With r2SCAN, we obtain for orthorhombic BiGaO3 (Amm2, #38) a formation energy of -1.6 eV/atom.
With r2SCAN+U+rVV10, we obtain for orthorhombic NiGaAlO4 (Imma, #74) a formation energy of -2.4 eV/atom.
Calculations on tetragonal NaCaN4 (I41/amd, #141) with r2SCAN yield a formation energy of -0.4 eV/atom.
Calculations on tetragonal AgPb2Zn2GaW2O12 (I41/acd, #142) with r2SCAN+U yield a formation energy of -1.8 eV/atom.
Calculations on SrGe5(P2Se6)3 (Pc) with r2SCAN+rVV10 yield a formation energy of -0.3 eV/atom.
Calculations on KLuMo2O8 (Pbcn) with r2SCAN yield a formation energy of -2.6 eV/atom.
With r2SCAN, we obtain for rhombohedral Gd6BeI12 (R-3, #148) a formation energy of -1.4 eV/atom.
Calculations on CdAl2SiN4 (Pc) with r2SCAN+rVV10 yield a formation energy of -1.2 eV/atom.
With r2SCAN, we obtain for tetragonal TiNb4N10 (P4/mmm, #123) a formation energy of -0.9 eV/atom.
With r2SCAN+rVV10, we obtain for Zr(TeO3)2 (P21/c) a formation energy of -2.0 eV/atom.
Calculations on Lu3SbTe2 (P-3m1) with vdW-DF-cx yield a formation energy of -1.1 eV/atom.
With HSE06, we obtain for monoclinic ordered Sc2Se2.5S0.5 (C2/m, #12) a formation energy of -1.9 eV/atom.
With HSE06, we obtain for trigonal LiGa7N7H (P3m1, #156) a formation energy of -0.5 eV/atom.
Calculations on monoclinic Li6C3Cl2 (P21/c, #14) with HSE06 yield a formation energy of -0.7 eV/atom.
Calculations on rhombohedral GaS (R3m, #160) with r2SCAN yield a formation energy of -0.8 eV/atom. In experiments on GaS (P63/mmc), the formation enthalpy is -50 kcal/mol (298 K).
Calculations on orthorhombic ScNbO4 (Pnc2, #30) with HSE06 yield a formation energy of -3.2 eV/atom.